## shorted ferroelectric capacitor with P4mm PbZr₀.₅Ti₀.₅O₃(001) meeting the terminal Ir plane of IrAl(001) at both interfaces, 16 cation planes thick, ending in (Zr,Ti)O2 below and PbO above, ordered alloy, CsCl-type IrAl strained to fit the film, abrupt single-domain model, polarized toward the top interface, at the interface that the polarization points toward
r2SCAN+rVV10 results
remark: not checked against measurements; the electrode is strained by up to 5.7%
Pb(film)–Ir(electrode) contacts per unit interface area: 6.3 per nm²
smallest interatomic separation between film-side Pb and electrode-side Ir: 2.67 Å
average Pb(film)–Ir(electrode) contact distance: 2.67 Å